Calculated properties

compound & case & method & remark & result \\
\hline
amorphous SiO2 with 4.1 OH per nm² & reaction O-H* + benzaldehyde → O-(benzaldehyde·H)*, 1.45 nm² cell & HSE06-D3(BJ)//r2SCAN+rVV10 & r2SCAN+rVV10 missed its lab check on barriers; one patch of a glass that a learned potential made; the slab has a lower form & activation barrier (from the adsorbed state) 1.52 eV; transition-state energy (relative to the separated reactants) 0.10 eV \\
Si(111) terminated with one H per outermost Si atom & etch step (*Si)SiBr3 → *SiBr + SiBr2(g) (SiBr2 leaving), lateral cell area of 1.15 nm² & HSE06-D3(BJ)//r2SCAN+rVV10 & r2SCAN+rVV10 missed its lab check on barriers & activation barrier 1.73 eV; reverse barrier (from the adsorbed products) 0.24 eV; overall barrier (largest rise from any state to a later one, desorption included) 2.01 eV \\